CoCu in P-6m2, hexagonal | PBE | density of states within about 0.4 eV of the Fermi energy 0.876 states/eV per atom | spin polarisation of the electronic states near the Fermi level -63.34 % | largest local spin magnetic moment μ_spin 1.598 μB
MoB4 in Immm, neutral H interstitial, 40-atom cell | revPBE | density of states within about 0.4 eV of the Fermi energy 0.110 states/eV per atom
S5SeSn2Ta in P3m1, trigonal, I_S center (site 4 of 5), on 1 of 20 sublattice sites | PBE | density of states within about 0.4 eV of the Fermi energy 0.214 states/eV per atom
dicobalt silicide (Co2Si) in Pnma, orthorhombic, Fe_Co center (site 1 of 2), on 1 of 16 sublattice sites | r2SCAN | density of states within about 0.4 eV of the Fermi energy 0.637 states/eV per atom | spin polarisation of the electronic states near the Fermi level -33.57 % | net spin magnetization integrated over the cell 13.57 μB | largest local spin magnetic moment μ_spin 2.354 μB
PbGe3 in P63mc | PBE (remark: doubtful) | density of states within about 0.4 eV of the Fermi energy 0.155 states/eV per atom
fluorite-type In2Pt, Sb_In center, on 1 of 16 sublattice sites | PBE | density of states within about 0.4 eV of the Fermi energy 0.428 states/eV per atom
Al3CuPtTi in Amm2, orthorhombic, Zn_Cu center, x_Zn = 25% | PBEsol | density of states within about 0.4 eV of the Fermi energy 0.480 states/eV per atom
Al2AsGaSr in P3m1, trigonal | r2SCAN | density of states within about 0.4 eV of the Fermi energy 0.208 states/eV per atom